Calculated properties

r²SCAN ΔSCF on r²SCAN+rVV10 geometries gives an O atom (in Cl2HOZr; bonded to H and Zr; donating an H bond to O) of the adsorbed product of the step O-ZrCl3* + H2O → O-ZrCl2(OH)* + HCl (earlier: ZrCl4 binds at O-H and loses Cl as HCl) on α-cristobalite SiO2(101) with 4.9 single silanols per nm² (coverage 0.61 per nm²) (remark: its lab check passed, but had no case like this; the product may have lower forms) an O 1s core-electron binding energy (CEBE) from the adsorbate-free substrate's vacuum level on a scale anchored to one measured line of 536.93 eV, a ΔBE(O 1s) vs. the substrate peak of -1.05 eV, an O 1s XPS shift due to initial-state effects, measured from the substrate's own peak of -0.67 eV and a screening component of the substrate-referenced oxygen 1s binding-energy shift of -0.38 eV. HSE06 ΔSCF on r²SCAN+rVV10 geometries gives a surface O atom (bonded to 3 Hf, and to C of the adsorbate; 1.5 Å below the adsorbate-free surface's top heavy atom) beside intact adsorbed CO2 on (-111)-oriented monoclinic HfO2 after surface hydroxylation (2.3 × 10¹⁴ terminal and 2.3 × 10¹⁴ bridging OH groups/cm²) (θ = 0.76 nm⁻²) (remark: its lab check passed, but had no case like this; at best metastable, as a reacted form is lower) an O 1s core-electron binding energy (CEBE) from the adsorbate-free substrate's vacuum level on a scale anchored to one measured line of 537.31 eV and a ΔBE(O 1s) vs. the substrate peak of 2.11 eV. HSE06 ΔSCF on r²SCAN+rVV10 geometries predicts that a surface O atom (bonded to 2 Al; accepting an H bond from N; 2.4 Å below the adsorbate-free surface's top heavy atom) beside reacted W(NtBu)2(NMe2)2 (turned into C12H31N4W (with H from the slab, on O)) on amorphous Al2O3 with 7.2 OH groups/nm² (θ = 0.45 nm⁻²) (remark: its lab check passed, but had no case like this; one small patch, and a learned potential made the glass; the surface is metastable, as it has a lower form; other products may be lower) has an O 1s core-electron binding energy (CEBE) from the adsorbate-free substrate's vacuum level on a scale anchored to one measured line of 535.31 eV and a ΔBE(O 1s) vs. the substrate peak of -0.68 eV.